DFT results

gaseous ZnCl(OtBu)⁺, doublet, cation of: (tert-butoxo)chlorozinc; ωB97X-D3(BJ); net atomic charge of zinc in the Hirshfeld scheme 0.70 e; net atomic charge of chlorine in the Hirshfeld scheme -0.18 e; Hirshfeld charge on the tert-butoxide ligand 0.48 e; Hirshfeld Nα − Nβ for the Zn atom 0.02; Hirshfeld Nα − Nβ for the Cl atom 0.00; Hirshfeld spin on the OC(CH3)3 fragment 0.98
gaseous Zn(MeCp)2, name: bis(methylcyclopentadienyl)zinc; ωB97X-D3(BJ); net atomic charge of zinc in the Hirshfeld scheme 0.49 e; least positive Hirshfeld charge on one methylcyclopentadienyl ligand -0.29 e; most positive Hirshfeld charge on one methylcyclopentadienyl ligand -0.20 e
gaseous ZnEt(OSiH3)⁻, doublet, anion of: ethyl(siloxo)zinc; ωB97X-D3(BJ); net atomic charge of zinc in the Hirshfeld scheme 0.08 e; Hirshfeld charge of the ethyl ligand -0.41 e; Hirshfeld charge on the siloxo ligand -0.67 e; Hirshfeld Nα − Nβ for the Zn atom 0.70; Hirshfeld spin population on the ethyl ligand 0.16; Hirshfeld spin population on the siloxo ligand 0.14
gaseous ZnMe(CH2Ph)⁺, doublet, cation of: (benzyl)(methyl)zinc; ωB97X-D3(BJ); net atomic charge of zinc in the Hirshfeld scheme 0.59 e; Hirshfeld partial charge on the methyl (Me) ligand -0.09 e; Hirshfeld charge on the benzyl ligand 0.50 e; Hirshfeld Nα − Nβ for the Zn atom 0.08; Hirshfeld spin population of the methyl group 0.04; Hirshfeld spin population on the benzyl ligand 0.87
gaseous Zn(NEt2)2, name: bis(diethylamido)zinc; ωB97X-D3(BJ); net atomic charge of zinc in the Hirshfeld scheme 0.49 e; Hirshfeld charge on each diethylamido ligand -0.25 e
gaseous ZnEt2(SMe2)⁺, doublet, cation of: (dimethyl sulfide)diethylzinc; ωB97X-D3(BJ); net atomic charge of zinc in the Hirshfeld scheme 0.48 e; least positive Hirshfeld charge on one ethyl ligand -0.09 e; most positive Hirshfeld charge on one ethyl ligand 0.19 e; Hirshfeld charge on the dimethyl sulfide ligand 0.43 e; Hirshfeld Nα − Nβ for the Zn atom 0.12; lowest Hirshfeld spin population on one ethyl ligand 0.12
gaseous Zn(NCO)2, name: bis(isocyanato)zinc; ωB97X-D3(BJ); net atomic charge of zinc in the Hirshfeld scheme 0.74 e; Hirshfeld charge on each isocyanato ligand -0.37 e